## amorphous InGaZnO4, O atom (bonded to 1 Ga and 2 Zn at 1.79 to 1.94 Å), defect-free, quenched sample 8
r2SCAN with semicore states results
remark: such values missed their lab check; a learned potential made the glass; the sign means little, as η is near 1
¹⁷O C_Q: -3.00 MHz